First-principles data

[r²SCAN on r²SCAN+rVV10 geometries] adsorbate-free W(110), surface W atom (bonded to H and 10 W; level with the adsorbate-free surface's top heavy atom; one of 2 alike) beside reacted SiH4 (split into SiH3 (on W) and H (on W)), coverage = 0.88/nm2 (remark: other products may be lower): Bader charge of W (ground state) = 0.12 e, Bader charge of W (with the core hole, counting its charge) = -0.46 e, range of the initial-state W 4f7/2 shifts over the like atoms (highest less lowest) = 0.11 eV